{"formula": "a-InGaZnO4 model prepared by cooling at 3 K/ps", "case": "O atom (neighbours Ga at 1.86 Å (which has 3 O), Zn at 1.93 Å (4 O), In at 2.15 Å (5 O); 2.1 Å from the defect) at an O vacancy (charge 0; the missing O was bonded to 3 Ga; nearest metals Ga at 1.7 Å, Ga at 1.9 Å, Ga at 2.4 Å, Ga at 2.8 Å and Zn at 3.3 Å)", "xc": "r2SCAN ΔSCF", "remark": "not checked against measurements; a learned potential made the glass", "O 1s BE shift vs. mean O BE of the defect-free film [eV]": -0.40}